Computed values

formula; symmetry; system; method; remark; result
Cd3Zn3S2Te3Se; Pm; -; HSE06; doubtful: it includes the strain energy of another functional's geometry; E_mix (ref. Cd3Zn3S2Se4 and Cd3Zn3S2Te4, both Pm) -1.087 meV/atom
GaAl5N3As3; P1; neutral Al monovacancy (V_Al) (next to 5 As), 24-atom supercell, referenced to the pure elements; PET-OMat-S (machine-learned potential); -; E_f -0.05 eV
ordered Hf0.5Zr0.5Pd2In; P-6m2; neutral Pd monovacancy (V_Pd) (next to 3 Hf, 3 In, 4 Pd and 1 Zr), 32-site supercell; r2SCAN; -; D(E) averaged from about 0.4 eV below to about 0.4 eV above EF 0.502 states/eV per atom
chalcopyrite CdGeAs2; I-42d; Na substituting for Ge, 1 in 8; r2SCAN; -; ΔE_sub 1.97 eV